First-principles data

According to LC-ωPBE-D3(BJ)/SMD//B3LYP-D4, the aqueous-phase reaction Si(OH)3-SiH3 + HF in the presence of HCl (Si–Si cleavage, Si cluster model) (3 further explicit waters, etchant at 1 mol/L, its parts already together, associative path) (remark: this method missed its lab check) has a reactant-complex free energy at 25 °C, referenced to the free reactants of 18.8 kJ mol⁻¹, a free energy of TS1 (Si–F formation with H transfer) relative to the isolated reactants at 25 °C of 68.5 kJ mol⁻¹, a Gibbs free energy change for forming the intermediate adduct from the separated reactants at 25 °C of 48.4 kJ mol⁻¹, a free energy of the second transition state (Si–Si bond breaking, 2 hydrogen transfers) with respect to the isolated reactants at 25 °C of 114.6 kJ mol⁻¹ and a G(product complex) − G(separated reactants) at 25 °C of -103.8 kJ mol⁻¹.